Simulation summary

We ran HSE06 on a Zr atom (bonded to 6 O at 1.98 to 2.25 Å; 2.5 Å from the defect's centre; 6.5 Å into the orthorhombic Hf0.5Zr0.5O2 from the other interface) at an O vacancy (charge +2; 4.5 Å into the orthorhombic Hf0.5Zr0.5O2 from the interface) in a stack of orthorhombic Hf0.5Zr0.5O2(100) on amorphous SiO2 (remark: one small model of the interface; the alloy is an ordered stand-in; includes a wider rearrangement of the stack) and found that its ground-state intrinsic atomic orbital (IAO) charge on the zirconium atom is 1.58 e.
When a Zr atom (bonded to 7 O at 2.01 to 2.60 Å; 3.0 Å from the defect's centre; 0.8 Å into the amorphous ZrO2 from the interface) at an O vacancy (charge 0; 2.8 Å into the amorphous ZrO2 from the interface) in a stack of amorphous ZrO₂ on an amorphous SiO₂ substrate is calculated with HSE06 (remark: one small model of the interface; includes a wider rearrangement of the stack; atoms move off their sites), the ground-state intrinsic atomic orbital (IAO) charge on the zirconium atom is 1.28 e.